Simulation summary

Task: estimate the GGA-PBEsol result for Ta_In in InP (charge +2) (remark: from a small supercell, whose images affect the defect strongly).
Answer: on-site IFC of Ta (isotropic) 17.9 eV/Å²

Task: estimate the r2SCAN-D4//ωB97X-D3(BJ) result for the gas-phase dissociation MoH2F → MoH2 + F (remark: not checked against measurements).
Answer: 0 K bond dissociation energy 5.25 eV